{"compound": "Al3VZr2", "space_group": "R-3m", "system": "AFM, alternating (0001) planes", "method": "PBEsol", "net moment [μB per atom]": 0.00}